Q: What does DFT-HSE06 give for W_Ga-H complex near the a-HfO₂/a-InGa₃Zn₂O₈ interface (1.5 angstroms inside the InGa₃Zn₂O₈ (amorphous) from interface 1) (remark: one site in one model; this method missed its lab check)?
A: The one third of the trace of the 183W hyperfine tensor A, atom with the most spin, charge state 0 is -101.8 MHz.